{"formula": "H-terminated Ge(111) (one H per surface Ge atom)", "case": "recoil ejection of Ge from the surface, Ge pushed directly away from the surface along its normal, 4 Ge-Ge bonds holding it, 2.34 Å beneath the uppermost atom, 1.25 nm² cell at 0 K", "xc": "r2SCAN molecular dynamics", "remark": "not checked against measurements", "outward kinetic energy of escaped germanium (estimated, 11.12 eV recoil) [eV]": 0.50}